First-principles data

compound & system & method & remark & infrared band strength per cell for out-of-plane polarisation [km/mol] \\
\hline
bare Rh(111) & band of the skeletal bend at C bonded to Co, O and three Rh (mixed with the antisymmetric Co-C stretch of CH bonded to two C and Co; antisymmetric Rh-C stretch of C bonded to Co, O and three Rh; one mode per cell) at the reacting site after the step CoCp(CO)2 → Co(C5H5)(CO)* + CO*, 1.0 nm² cell & rev-vdW-DF2 & not checked against measurements; the product may have lower forms & 0.0 \\